DFT results

Q: What does DFT (LDA) give for the P21/c monoclinic phase of Hf0.5Zr0.5O2 with Ce dopants occupying 9.38% of cation sites (relaxed lattice parameters and positions (zero stress), one Zr15Hf14Ce3O64 SQS, no configurational averaging) (remark: not checked against measurements)?
A: The relative energy (polar Pca2_1 phase = 0) is -20.8 meV per formula unit.